Computed values

* Ru(0001), with a quarter layer of O in hcp hollows (2×2), surface Ru atom (bonded to O and 9 Ru, and to Cl of the adsorbate; 1.1 Å below the adsorbate-free surface's top heavy atom; one of 2 alike) beside reacted MoO2Cl2 (split into ClMoO2 (on O and Ru) and Cl (on Ru)), coverage 0.99 per nm²: PBEsol ΔSCF on r2SCAN+rVV10 geometries (remark: its lab check passed, but had no case like this; other products may be lower) Fermi-referenced Ru 3d5/2 XPS binding energy calibrated to a single measured peak 280.15 eV, binding energy offset of the ruthenium 3d5/2 photoemission peak from the substrate's own peak 0.16 eV